{"compound": "w-BN", "space_group": "P63mc", "system": "interstitial N", "method": "DD-RSH-CAM", "E(0/+) - E_VBM [eV]": 1.80, "E_CBM - E(0/+) [eV]": 5.57, "E(-/0) - E_VBM [eV]": 3.37, "E_CBM - E(-/0) [eV]": 4.00}
{"compound": "silicon", "system": "Ge_Si–Cl_i", "method": "HSE06", "pair binding energy for Fermi energy at the valence band edge (positive means attraction) [eV]": -0.02, "pair binding energy for Fermi energy at mid-gap (positive means attraction) [eV]": -0.02, "pair binding energy for Fermi energy at the conduction band edge (positive means attraction) [eV]": -0.03, "pair binding energy for neutral defects (positive means attraction) [eV]": -0.03}
{"compound": "Rb2SrThS4", "space_group": "P2/m", "system": "Vac_Sr defect, growth conditions most conducive to defect formation", "method": "r²SCAN+rVV10 with HSE06 band edges", "remark": "further charges may be stable", "formation energy with the Fermi level at midgap [eV]": 1.95}
{"compound": "MnGeTe4", "space_group": "P2/m", "method": "r²SCAN+rVV10", "E_form [eV/atom]": -0.16}
{"compound": "Ag2MgSnS4", "space_group": "P-42m", "system": "(001) face, terminated by a half layer of Ag, with 2 S beneath, from the bulk band edges", "method": "HSE06", "VBM depth below vacuum [eV]": 5.82}
{"compound": "α-cobalt metavanadate", "space_group": "C2/m", "system": "(001) face, O-terminated, with V beneath", "method": "r²SCAN+U", "Δz of surface O (positive away from the slab center) [Å]": 0.11}
{"compound": "MnPS4", "space_group": "C2/m", "method": "r²SCAN+rVV10", "exfoliation energy [meV/Å^2]": 19.8, "exfoliation energy E_exf [meV/atom]": 63, "N(EF) of the monolayer [per eV per atom]": 0.13, "VB–CB overlap (monolayer) [eV]": 0.23, "work function of the layer [eV]": 5.22}
{"compound": "Sn(PF6)F", "space_group": "P1", "system": "Cu_i defect", "method": "DD-RSH-CAM", "remark": "further charges may be stable", "E(2+/3+) - E_VBM [eV]": 1.62, "E_CBM - E(2+/3+) [eV]": 6.79, "E(+/2+) - E_VBM [eV]": 3.91, "E_CBM - E(+/2+) [eV]": 4.49, "E(-/+) - E_VBM [eV]": 5.49, "E_CBM - E(-/+) [eV]": 2.91}
{"compound": "ScIn(BO3)2", "space_group": "R-3", "system": "Be_B defect, growth conditions most conducive to defect formation", "method": "r²SCAN with HSE06 band edges", "remark": "further charges may be stable", "formation energy with the Fermi level at midgap [eV]": 0.67}
{"compound": "CuGaSeS", "space_group": "Cc", "system": "(010) face, Cu-terminated, with GaSeS beneath, from the bulk band edges", "method": "r2SCAN", "VBM depth below vacuum [eV]": 5.19}
{"compound": "SrZnPF", "space_group": "P4/nmm", "system": "(102) surface, ending in ZnF over SrP", "method": "r2SCAN", "γ_surf [J m-2]": 0.60}
{"compound": "ZrSiO4", "space_group": "I41/amd", "system": "La on Zr's site next to N on O's site", "method": "HSE06", "pair binding energy for La_Zr^- + N_O^2+ ⇌ (La_Zr-N_O)^+ (positive means attraction) [eV]": 0.75, "pair binding energy for La_Zr^- + N_O^+ ⇌ (La_Zr-N_O)^0 (positive means attraction) [eV]": 0.40, "pair binding energy for La_Zr^- + N_O^0 ⇌ (La_Zr-N_O)^- (positive means attraction) [eV]": -0.19, "pair binding energy for La_Zr^- + N_O^- ⇌ (La_Zr-N_O)^2- (positive means attraction) [eV]": -0.62}